r²SCAN+U gives the (001) face of KFePtO$_4$ (space group P-1) a surface formation energy of 0.47 J m-2. r²SCAN gives ordered Mg$_{0.875}$Zn$_{0.125}$O (space group P4/mmm) (temperature: 300) a lattice thermal conductivity along the most conductive direction at 300 K (BTE, r2SCAN) of 27.04 W m-1 K-1, an average lattice thermal conductivity κ$_L$ at 300 K without isotope scattering (Boltzmann transport equation, r2SCAN) of 25.70 W m-1 K-1, a four-phonon scattering fraction for heat-carrying modes at 300 K from the Boltzmann transport equation with r2SCAN of 6.4 %, a thermal-conductivity-weighted median phonon mean free path at 300 K from r2SCAN BTE calculations of 64.6 nm, a lattice contribution to the thermal conductivity along a at 300 K (Boltzmann transport, r2SCAN functional) of 27.04 W m-1 K-1 and a lattice contribution to the thermal conductivity along b at 300 K (Boltzmann transport, r2SCAN meta-GGA) of 27.04 W m-1 K-1. r²SCAN predicts that VO(AsO4) (space group C2) has an E$_f$ of -1.85 eV atom⁻¹. optB86b-vdW predicts that Pd$_2$Pt (space group Immm) has an E$_f$ of -0.02 eV atom⁻¹. r²SCAN predicts that GdLuO3 (space group Ibca) has a maximum local moment m$_{max}$ of 6.85 μ_B, a spontaneous magnetization of 0.00 T and a lowest energy among non-FM spin configurations, referenced to FM of -3 meV per magnetic atom. r²SCAN gives MgAl$_2$O$_4$ (space group Imma) a net spin moment of 0.00 μB/atom. r²SCAN gives ordered Ga$_{0.25}$Al$_{0.75}$As (space group R3m) an atomic volume of 22.9 Å3/atom. AMSET (r²SCAN's bands fitted to HSE06's, with spin-orbit coupling) predicts that Ga2O3 (space group Ia-3) (temperature: 300, bands: hse06, carriers: electrons, doping: 19) has an AMSET thermopower at n = 10¹⁹ cm⁻³ and T = 300 K of -114 μV K⁻¹, a (S²σ)_max (n-type, T = 300 K, AMSET) of 4.3 μW/(cm K²), a (S²σ)_max along the best-performing axis (n-type, T = 300 K, AMSET) of 4.3 μW/(cm K²), a ratio of the maximum n-type power factor along the best axis to the worst-axis power factor at the same carrier concentration (AMSET, 300 K) of 1.0 and a maximum n-type thermoelectric figure of merit at 300 K for an assumed κ$_L$ of 0.12. r²SCAN gives PtVB$_5$P$_6$O$_{26}$ (space group Pnc2) an E$_f$ of -2.34 eV atom⁻¹. Boltzmann equation in r²SCAN gives PaCoGe (space group P6$_3$mc) a ratio of coherence conductivity κ$_c$ to total lattice thermal conductivity κ$_L$ at 300 K (BTE with the r2SCAN functional) of 9.00 %, a max/min LTC anisotropy at 300 K (DFT-r2SCAN + BTE) of 1.33, a lattice thermal conductivity along the least conductive direction at 300 K (BTE, r2SCAN) of 1.89 W m-1 K-1, an average phonon broadening relative to mode frequency at 300 K from the BTE with the r2SCAN functional of 4.50 % and a directionally averaged lattice thermal conductivity κ$_L$ at 300 K from the r2SCAN phonon BTE of 2.10 W m-1 K-1. r²SCAN predicts that ZrBeB (space group P6$_3$/mmc) has a bulk modulus B of 177 GPa. HSE predicts that AlSnSbTe (space group R3m) has a calculated E$_g$^dir of 1.05 eV. r²SCAN predicts that the (001) surface of Pd5Au2O8 (space group C2/m) (remark: may be polar) has a surface formation energy of 1.22 J m-2. r²SCAN gives the (210) face of MnFe (space group Pm-3m) a surface formation energy of 2.25 J m-2. r²SCAN gives the (10-10) face of Zr$_2$CS MAX phase a surface formation energy of 1.83 J m-2. r²SCAN+rVV10 predicts that the (010) surface of In3AsTe3 (space group Cm) has a surface formation energy of 0.49 J m-2. HSE06+D3 gives LiAlP$_2$Se$_6$ (space group P-31c) an E$_f$ of -0.61 eV atom⁻¹. GGA-PBEsol predicts that the (331) surface of LiTiZn2 (space group Fm-3m) has a workfunction of 3.87 eV. r²SCAN gives Cr2SiTe4 (space group Fd-3m) an atomic volume of 27.3 Å3/atom. r²SCAN gives K$_2$SnH$_6$ (space group Fm-3m) an E$_f$ of -0.05 eV atom⁻¹. r²SCAN predicts that CeTa$_3$Se$_6$ (space group P6$_3$22) has an E$_f$ of -1.24 eV atom⁻¹. r²SCAN+DMFT at 600 K, paramagnetic, with an assumed rate for phonons predicts that NaNi$_4$O$_5$ (space group R-3m) (double counting: following, bands: r2scan, kelvin: 600) has a DMFT resistivity at 600 K of 452 micro-ohm cm. r²SCAN predicts that the (001) surface of Li3Mn3Sn2 (space group P4mm) has a surface formation energy of 0.57 J m-2. r²SCAN predicts that Ca$_3$LaTa$_4$C$_2$N$_6$ (space group R-3m) has a plasma frequency anisotropy ω$_p$,mid/ω$_p$,max along the principal axes of 1, an α$_{sol}$ (flat surface) of 56 %, a visible light transmittance of a film 10 nm thick of 41 %, a localised surface plasmon Q factor (−ε$_1$/ε$_2$) for 633 nm light of 0.00, a 633 nm reflectivity of 40 % and a difference in reflectivity between polarization directions at a wavelength of 633 nm of 4 points.